{"formula": "monoclinic Ba7SrW16O48(TeO3)8", "sg": "Cm", "xc": "r2SCAN meta-GGA", "mean atomic volume [A^3/atom]": 14.8}
{"formula": "HgZn4S5", "sg": "I-4", "xc": "DD-r2SCANH with spin-orbit coupling", "minimum direct energy gap less the fundamental gap with the dielectric-dependent hybrid DD-r²SCANH [eV]": 0.00}
{"formula": "hexagonal Co3GeSi2", "sg": "P6/mmm", "xc": "r2SCAN meta-GGA", "net spin moment [μB/atom]": 0.00}
{"formula": "monoclinic SrBiO3", "xc": "the study of doping limits (r2SCAN, against HSE06's band edges)", "CBM energy minus n-type Fermi-level pinning energy [eV]": 0.55, "VBM-referenced Fermi energy at the hole-doping limit [eV]": 0.13}